LiBiO3 (R-3c) | DFT (PBEsol) | mean electron effective mass 0.54 electron masses
GaB₂P₃ (Cmc2₁) | DFT (PBE) (remark: doubtful: the gap is so narrow that the bands may be inverted) | mean electron effective mass 0.36 electron masses